{"formula": "hydroxylated monoclinic HfO2 (-111) facet with 2.3 terminal OH and 2.3 μ-OH groups per nm²", "case": "surface O atom (bonded to 3 Hf, and to Hf of the adsorbate; 1.2 Å below the adsorbate-free surface's top heavy atom) beside the adsorbed product of the step O-Hf(C5H5)(NMe2)2* + O3 → O-Hf(NMe2)2(C5H5O3)* (earlier: HfCp(NMe2)3 binds at O-H and loses NMe2 as HNMe2), θ = 0.76 nm⁻²", "xc": "PBEsol ΔSCF on r2SCAN+rVV10 geometries", "remark": "its lab check passed, but had no case like this; the product may have lower forms", "BE(O 1s) relative to E_vac of the surface prior to adsorption (single-line experimental calibration) [eV]": 535.35, "O 1s BE shift from the substrate signal [eV]": 0.00}
{"formula": "α-cristobalite SiO2(101) surface with 4.9 single silanol groups per nm²", "case": "O atom (in Cl2HOSi; bonded to H and Si; accepting an H bond from O, donating an H bond to O) of the adsorbed product of the step O-SiCl3* + H2O → O-SiCl2(OH)* + HCl (earlier: SiCl4 binds at O-H and loses Cl as HCl), θ = 0.61 nm⁻²", "xc": "PBEsol ΔSCF on r2SCAN+rVV10 geometries", "remark": "its lab check passed, but had no case like this; the product may have lower forms", "BE(O 1s) relative to E_vac of the surface prior to adsorption (single-line experimental calibration) [eV]": 538.50, "O 1s BE shift from the substrate signal [eV]": 0.56}
{"formula": "clean α-Al2O3(0001) slab", "case": "O atom (in CHO2; bonded to C; accepting an H bond from O) of reacted HCOOH (split into CHO2 (on Al) and H (on O)), θ = 0.73 nm⁻²", "xc": "r2SCAN ΔSCF on r2SCAN+rVV10 geometries", "remark": "other products may be lower", "BE(O 1s) relative to E_vac of the surface prior to adsorption (single-line experimental calibration) [eV]": 536.85, "O 1s BE shift from the substrate signal [eV]": 1.51, "initial-state component of the O 1s binding energy shift with respect to the substrate line [eV]": 0.69, "O 1s XPS shift due to final-state effects, measured from the substrate's own peak [eV]": 0.82}
{"formula": "Ru(0001)-(2×2) with 0.25 ML of O in hcp sites", "case": "surface O atom (bonded to 3 Ru, and to B of the adsorbate; 0.1 Å above the adsorbate-free surface's top heavy atom) beside intact adsorbed BF3, θ = 0.99 nm⁻²", "xc": "RPBE ΔSCF on r2SCAN+rVV10 geometries", "remark": "its lab check passed, but had no case like this", "O 1s core-level binding energy (CLBE, Fermi-level reference, aligned to one measured peak) [eV]": 530.80}